LiSrSb [Pnma]; r2SCAN+rVV10; net spin moment: 0.00 Bohr magnetons per atom
tetragonal BeSe (beryllium selenide) [P42/mnm]; r2SCAN+rVV10; net spin moment: 0.00 Bohr magnetons per atom
rhombohedral NdAlO3 (neodymium aluminate) [R-3c]; DFT (r2SCAN) (remark: 4f moments left out); net spin moment: 0.00 Bohr magnetons per atom
trigonal C6Cr2GeMnTe2 [P3m1]; DFT (r2SCAN); net spin moment: 0.29 Bohr magnetons per atom
hexagonal BiGa16Y7 [P6/mmm]; DFT (r2SCAN); net spin moment: 0.00 Bohr magnetons per atom
orthorhombic CsGaHfSi9Te2Ti4Zr [Pmm2]; r2SCAN+rVV10; net spin moment: 0.00 Bohr magnetons per atom
orthorhombic IrMgSi [Pnma]; DFT (r2SCAN); net spin moment: 0.00 Bohr magnetons per atom
trigonal Ga7Ni9Zn2 [P-31m]; DFT (r2SCAN); net spin moment: 0.00 Bohr magnetons per atom
Cu14MgO16 [P-1]; r2SCAN+U+rVV10 (remark: the magnetic order is undecided); net spin moment: 0.04 Bohr magnetons per atom
hexagonal Mo2NbRbSe6 [P-62m]; r2SCAN+rVV10; net spin moment: 0.00 Bohr magnetons per atom
trigonal Br18Hg8Mg9 [P-3m1]; DFT (r2SCAN); net spin moment: 0.00 Bohr magnetons per atom
rhombohedral AlF6Rh [R-3]; DFT (r2SCAN); net spin moment: 0.00 Bohr magnetons per atom